Calculated properties

Compound	Case	Functional	Remark	Eth (thermochemical, 0 K) [eV]
the gas-phase dissociative ionization e⁻ + MoCl3Br → MoCl3⁺ + Br + 2 e⁻	-	B2GP-PLYP-D3(BJ)//ωB97X-D3(BJ)	not checked against measurements	11.82
gas-phase dissociative ionization e⁻ + Ta(NtBu)(OH)2 → Ta(OH)2 + NtBu⁺ (rearranged) + 2 e⁻	-	B2GP-PLYP-D3(BJ)//ωB97X-D3(BJ)	not checked against measurements; a ground state's spin is unsure; spin-contaminated	12.01
gas-phase ion-pair formation e⁻ + CF3CF=CHF → CF3CCHF⁺ (rearranged) + F⁻ + e⁻	parent molecule: (Z)-1,2,3,3,3-pentafluoropropene	B2GP-PLYP-D3(BJ)//ωB97X-D3(BJ)	not checked against measurements	9.50
gas-phase dissociative ionization e⁻ + SeH(OtBu) → Se(OtBu) + H⁺ + 2 e⁻	-	ωB97M-V//ωB97X-D3(BJ)	not checked against measurements	16.35
gas-phase dissociative ionization e⁻ + SbH2(NEtMe) → SbH2⁺ + NEtMe + 2 e⁻	-	r²SCAN-D4//ωB97X-D3(BJ)	not checked against measurements	10.64
PO⁻ + H dissociation channel of electron attachment to an isolated P(O)H molecule	-	B2GP-PLYP-D3(BJ)//ωB97X-D3(BJ)	not checked against measurements	1.62
gas-phase dissociative electron attachment e⁻ + LaMe2 → LaMe⁻ + CH3	-	PBE0-D3(BJ)//ωB97X-D3(BJ)	not checked against measurements	1.92
gas-phase dissociative ionization e⁻ + BH(NMe3) → B(NMe3) + H⁺ + 2 e⁻	-	r²SCAN-D4//ωB97X-D3(BJ)	not checked against measurements; a ground state's spin is unsure	17.06
RuFCl⁻ + F dissociation channel of electron attachment to an isolated RuF2Cl molecule	-	CCSD(T)//ωB97X-D3(BJ)	not checked against measurements	1.00
the gas-phase dissociative electron attachment e⁻ + B(OH)2 → B(OH) + OH⁻	-	r²SCAN-D4//ωB97X-D3(BJ)	not checked against measurements	2.86
gas-phase dissociative ionization e⁻ + WF5(NHMe) → WF5 + NHMe⁺ (rearranged) + 2 e⁻	-	PBE0-D3(BJ)//ωB97X-D3(BJ)	not checked against measurements	9.32
gas-phase ion-pair formation e⁻ + Zr(OMe)4 → Zr(OMe)3⁺ + OCH3⁻ + e⁻	-	r²SCAN-D4//ωB97X-D3(BJ)	not checked against measurements	9.08
the gas-phase dissociative ionization e⁻ + SeCl(NHMe) → Se(NHMe)⁺ + Cl + 2 e⁻	-	PBE0-D3(BJ)//ωB97X-D3(BJ)	not checked against measurements	10.76
loss of a neutral Mo atom on electron ionization of gaseous Mo(PF3) to leave PF3⁺ and 2 free electrons	-	r²SCAN-D4//ωB97X-D3(BJ)	not checked against measurements; a ground state's spin is unsure	11.20
the gas-phase dissociative electron attachment e⁻ + Ta(O)Me3 → TaMe3⁻ + O	-	r²SCAN-D4//ωB97X-D3(BJ)	not checked against measurements; a ground state's spin is unsure	8.55
Re(OH)⁻ + O dissociation channel of electron attachment to an isolated ReO(OH) molecule	-	r²SCAN-D4//ωB97X-D3(BJ)	not checked against measurements	6.40